Simulation summary

Q: What does r2SCAN+rVV10 give for Zn3Hf3N(100) in Fd-3m?
A: The specific surface energy is 2.35 J/m².

Q: What does DFT-r2SCAN give for Sn2Ni2Sm(102) in P4/nmm (spin polarisation off)?
A: The specific surface energy is 1.20 J/m².

Q: What does DFT-r2SCAN give for Ni6MgSi4(10-11) in R-3m (spin polarisation off)?
A: The specific surface energy is 1.63 J/m².

Q: What does DFT-r2SCAN give for the (112) surface of MnNi9Ga2 in P4/mmm?
A: The specific surface energy is 2.08 J/m².

Q: What does DFT-r2SCAN give for Ni8Si2P(11-2) in C2/m (spin polarisation off)?
A: The specific surface energy is 2.06 J/m².

Task: estimate the DFT-r2SCAN result for MgY2Se4 spinel(111) (remark: perhaps lowered by a distortion).
Answer: specific surface energy 0.70 J/m²

Q: What does DFT-r2SCAN give for the (01-12) surface of Sc8ZrTi9B36 in R-3m?
A: The specific surface energy is 2.87 J/m².

Task: estimate the DFT-r2SCAN result for GaTi4N2(20-21) in P6_3/mmc.
Answer: specific surface energy 2.00 J/m²

Q: What does DFT-r2SCAN give for Fe4V(015) in Fmmm?
A: The specific surface energy is 2.48 J/m².

Task: estimate the DFT-r2SCAN result for InBiTeO6(0001) in P-31c (remark: may be polar).
Answer: specific surface energy 1.84 J/m²

Task: estimate the DFT-r2SCAN result for the (0001) surface of ZnAl in R-3m.
Answer: specific surface energy 0.73 J/m²

Q: What does DFT-r2SCAN give for NiGeTeO6(0001) in P312 (remark: may be polar)?
A: The specific surface energy is 1.83 J/m².